When a chromium atom occupying an aluminum lattice site (Cr_Al) in A15 triniobium aluminide (site fraction 1/16) is calculated with r²SCAN+rVV10, the substitution energy is 1.07 eV.
When a cobalt atom occupying a nickel lattice site (Co_Ni) in GaNi2Sc3 (P4/mmm) (site fraction 1/8) is calculated with DFT (PBEsol), the substitution energy is 0.28 eV.
We ran PET-MAD-S 1.6 (machine-learned potential) on Hf substituting for Ta in TaNb2VN4 (Pmm2) (1 in 4) and found that its substitution energy is -0.56 eV.
We ran mBEEF on a manganese atom occupying a palladium lattice site (Mn_Pd) in atokite (SnPd3) (site fraction 1/24) (remark: doubtful: it includes the strain energy of another functional's geometry) and found that its substitution energy is -0.12 eV.
We ran r²SCAN+SOC on an antimony atom occupying a silicon lattice site (Sb_Si) in Co3Si2 (P-3m1) (site fraction 1/12) and found that its substitution energy is 2.52 eV.
We ran DFT (r2SCAN) on a silicon atom occupying a germanium lattice site (Si_Ge) (site 1 of 3) in Cu4La2Ge3As (P4mm) (site fraction 1/9) and found that its substitution energy is -0.07 eV.
When a lanthanum atom occupying a scandium lattice site (La_Sc) (next to 6 C) in Al2ScCNO (R-3m) (site fraction 1/6) is calculated with hybrid DFT (HSE06) (remark: doubtful: it includes the strain energy of another functional's geometry), the substitution energy is 3.51 eV.
When a hafnium atom occupying an yttrium lattice site (Hf_Y) in ZnYCsTe3 (Cmcm) (site fraction 1/6) is calculated with DFT (PBEsol), the substitution energy is 2.48 eV.
We ran r²SCAN+D3(BJ) on a gold atom occupying a sulfur lattice site (Au_S) (site 1 of 3) in hafnium trisulphide (HfS3) (P2_1/m) (site fraction 1/24) and found that its substitution energy is 1.49 eV.
When a tin atom occupying a silicon lattice site (Sn_Si) (6-fold site) in Au3SrSi2 (P-1) (site fraction 1/8) is calculated with PET-MAD-S 1.6 (machine-learned potential), the substitution energy is -0.06 eV.
We ran DFT (PBEsol) on a silicon atom occupying an arsenic lattice site (Si_As) in AlB2PAs2 (Imm2) (site fraction 1/18) and found that its substitution energy is 0.80 eV.
When Li substituting for Cu in Ir7Cu (Fm-3m) (1 in 4) is calculated with TM (remark: doubtful: it includes the strain energy of another functional's geometry), the substitution energy is -0.94 eV.
We ran DFT (r2SCAN) on a gold atom occupying a zinc lattice site (Au_Zn) (site 1 of 2) in Zn2MgTe3 (P2_1) (site fraction 1/8) and found that its substitution energy is 1.72 eV.
When a gold atom occupying a palladium lattice site (Au_Pd) in PdScY (Pnma) (site fraction 1/8) is calculated with r²SCAN+rVV10 (remark: doubtful: it includes the strain energy of another functional's geometry), the substitution energy is -0.21 eV.
When a tin atom occupying a germanium lattice site (Sn_Ge) (site 1 of 2) in La8Ge5Bi (I-4) (site fraction 1/10) is calculated with r²SCAN+SOC, the substitution energy is 0.21 eV.
We ran DFT (r2SCAN) on Al substituting for Zn (next to 4 Se) in Zn4SSe3 (P-4m2) (1 in 16) and found that its substitution energy is 1.35 eV.
We ran DFT (PBEsol) on a titanium atom occupying a tungsten lattice site (Ti_W) in wolframite-type magnesium wolframate (P2/c) (site fraction 1/8) (remark: doubtful: two programs disagree under PBEsol) and found that its substitution energy is 2.48 eV.
When Si substituting for Al in GdAlO3 perovskite (Pnma) (1 in 8) is calculated with DFT (r2SCAN) (remark: doubtful: it includes the strain energy of another functional's geometry), the substitution energy is 3.70 eV.
We ran PBEsol+D3 on a silver atom occupying a cadmium lattice site (Ag_Cd) in ordered Cd0.4Zn0.6O (Imm2) (site fraction 1/6) (remark: doubtful: it includes the strain energy of another functional's geometry) and found that its substitution energy is 2.36 eV.
We ran DFT (r2SCAN) on La substituting for Ba in Ba4Ca5 (I4/mmm) (1 in 12) and found that its substitution energy is 0.49 eV.
We ran BLYP on a bismuth atom occupying a lead lattice site (Bi_Pb) (next to 4 S and 2 Se) in SnPbSSe (P2/m) (site fraction 1/8) (remark: doubtful: it includes the strain energy of another functional's geometry) and found that its substitution energy is 0.93 eV.
When a silicon atom occupying an aluminum lattice site (Si_Al) in AlCo2Mn (P4/mmm) (site fraction 1/8) is calculated with SevenNet-l3i5 (machine-learned potential), the substitution energy is -0.15 eV.
When a titanium atom occupying a vanadium lattice site (Ti_V) in W2VB2 (P4/mbm) (site fraction 1/6) is calculated with hybrid DFT (HSE06), the substitution energy is 0.01 eV.
When a tin atom occupying a sulfur lattice site (Sn_S) in platinous sulfide (PtS) (P4_2/mmc) (site fraction 1/16) is calculated with SCAN+rVV10 (remark: doubtful: it includes the strain energy of another functional's geometry), the substitution energy is 3.47 eV.